WS2, recoiling S atom, 2H polytype, bonded to 3 W, 150-atom cell at 0 K, at r2SCAN+rVV10's lattice, kicked along [0.7 0.3 -1 0.48], 31° from pointing at a bonded neighbour, on a line that passes 0.8 Å from the S atom 4.4 Å ahead, one trajectory after a recoil of 56.3 eV / RPBE on r2SCAN geometries (remark: not checked against measurements) / stored energy of the relaxed damage: 6.36 eV